Task: estimate the PET-OMAD-S (machine-learned potential) result for K2NbBr2I4 (space group #12).
Answer: cell volume per atom 35.4 Å3/atom

Task: estimate the DFT-r2SCAN result for the point defect S_P in Ga4Al2N5P (space group #8) (substitution level 1/6).
Answer: energy of substitution -0.34 eV